Calculated properties

| crystal | symmetry | case | method | result |
|---|---|---|---|---|
| SnPtSe<sub>4</sub> | #12 | - | r2SCAN+rVV10 | strong-absorption edge at α = 10 × 10⁴ cm⁻¹ 1.450 eV; reflectivity R(λ = 589 nm) 42.45 %; n at 589 nm 3.960; imaginary part of the refractive index at 589 nm 1.710; n at 193 nm 1.881; imaginary part of the refractive index at 193 nm 2.147 |
| zinc metastannate (ZnSnO<sub>3</sub>) | #127 | - | TASK | strong-absorption edge at α = 10 × 10⁴ cm⁻¹ 4.232 eV; reflectivity R(λ = 589 nm) 11.03 %; n at 589 nm 1.995; imaginary part of the refractive index at 589 nm 0.000; n at 193 nm 2.136; imaginary part of the refractive index at 193 nm 0.533 |
| Cd<sub>3</sub>PbS<sub>3</sub>Se | #38 | - | DFT-PBEsol | strong-absorption edge at α = 10 × 10⁴ cm⁻¹ 2.038 eV; reflectivity R(λ = 589 nm) 29.30 %; n at 589 nm 3.262; n at 193 nm 1.843; imaginary part of the refractive index at 193 nm 1.921 |
| MgLa2ZrO6 | R-3 | +0.5% biaxial strain in the (0001) plane | DFT-r2SCAN | strong-absorption edge at α = 10 × 10⁴ cm⁻¹ 5.162 eV; reflectivity R(λ = 589 nm) 13.59 %; n at 589 nm 2.168; imaginary part of the refractive index at 589 nm 0.000; n at 193 nm 2.433; imaginary part of the refractive index at 193 nm 1.038 |